Calculated properties

[DD-r2SCAN] 4H-SiC (P63mc), Ga substituting for Si next to B substituting for Si (Ga(Si)–B(Si)), energetically preferred configuration in each charge state (remark: the pair may not be bound; not checked against measurements): transition level ε(-2/-1) measured from the VBM = 1.21 eV, dε(-1/-2)/dP, referenced to the VBM = 3 meV/GPa, pressure coefficient of the depth of the (-1/-2) charge transition level below the conduction band edge = 0 meV/GPa
[HSE06] wurtzite InN (P63mc), Pt on In's site (remark: an unsure finite-size correction; spin-orbit coupling matters here, and is left out; less sure for a partly filled d or f shell; a charge may not be stable; a lower state may be missing; this method missed its lab check): transition level ε(+2/+3) measured from the VBM = 0.21 eV, transition level ε(+2/+3) measured down from the CBM = 0.47 eV
[r2SCAN] rhombohedral AlLaO3, vacant Al site (Va(Al)), μ_tot(q = -2) = 1 μB, μ_tot(q = -3) = 0 μB (remark: one charge is never the lowest (negative U); this method missed its lab check): transition level ε(-3/-2) measured from the VBM = 0.34 eV, transition level ε(-3/-2) measured down from the CBM = 4.05 eV
[DD-r2SCAN] diamond cubic Si (Fd-3m), In on Si's site next to interstitial Ni, net spin 0 μB at charge +1 and 1 μB at charge 0: transition level ε(0/+1) measured from the VBM = 0.15 eV, transition level ε(0/+1) measured down from the CBM = 1.00 eV
[HSE06] wurtzite AlN (P63mc), As substituting for Al (As(Al)), μ_tot(q = -3) = 1 μB, μ_tot(q = -4) = 0 μB (remark: one charge is never the lowest (negative U); an unsure charge correction): transition level ε(-4/-3) measured from the VBM = 5.51 eV, transition level ε(-4/-3) measured down from the CBM = 0.08 eV
[HSE06 + a hydrogenic model with r2SCAN's band mass] In3AlAs4 (P-43m), Ca on Al's site, an ordered alloy (remark: spin-orbit coupling matters here, and is left out; not converged with the cell's size; not checked against measurements): transition level ε(-1/0) measured from the VBM = 0.04 eV, transition level ε(-1/0) measured down from the CBM = 0.99 eV
[DD-RSH-CAM] BiSbTe3 (P2/m), Al interstitial (Al(i)), alloy with ordered site occupancies (remark: an unsure finite-size correction; a lower state may be missing; spin-orbit coupling matters here, and is left out; a charge may not be stable; this method missed its lab check): transition level ε(+1/+3) measured from the VBM = 0.23 eV, transition level ε(+1/+3) measured down from the CBM = 0.24 eV
[dielectric-dependent range-separated hybrid r2SCAN] free-standing 1T-SnSe2 ML with CH in place of one Se atom (remark: the defect holds the carrier little better than the perfect sheet does; such values missed their lab check): transition level ε(+1/+2) measured from the VBM = 0.17 eV, transition level ε(+1/+2) measured down from the CBM = 2.19 eV, absolute (+2/+1) transition level (vacuum level = 0) = -6.87 eV
[HSE06] cubic ZnTe, Ge substituting for Zn (Ge(Zn)), energetically preferred configuration in each charge state (remark: not checked against measurements): transition level ε(+1/+2) measured from the VBM = 0.53 eV, dε(+2/+1)/dP, referenced to the VBM = -4 meV/GPa, pressure coefficient of the depth of the (+2/+1) charge transition level below the conduction band edge = 114 meV/GPa
[DD-RSH-CAM] ferroelectric TaLiO3 (R3c), Rh substituting for Ta (Rh(Ta)) (remark: less sure for a partly filled d or f shell): transition level ε(-4/-3) measured from the VBM = 5.89 eV, transition level ε(-4/-3) measured down from the CBM = 0.66 eV
[HSE06] zincblende BN, Si substituting for B next to S substituting for N (Si(B)–S(N)), energetically preferred configuration in each charge state (remark: the pair may not be bound; not checked against measurements): transition level ε(0/+1) measured from the VBM = 4.72 eV, dε(+1/0)/dP, referenced to the VBM = 13 meV/GPa, pressure coefficient of the depth of the (+1/0) charge transition level below the conduction band edge = -9 meV/GPa
[HSE06] wurtzite ZnO, vanadium substituting for Zn, μ_tot(q = +3) = 0 μB, μ_tot(q = +2) = 1 μB: transition level ε(+2/+3) measured from the VBM = 0.68 eV, transition level ε(+2/+3) measured down from the CBM = 1.86 eV